Calculated properties

Mo1 Se3 Ta1 Te1 (space group P3m1, No. 156); rev-vdW-DF2 (remark: doubtful); magnetization M: 0.03 μB/atom
Se4 V1 W1 (space group P-6m2, No. 187), ε = -2.25% along [1-100], all other strain components zero; vdW-DF-cx; magnetization M: 0.14 μB/atom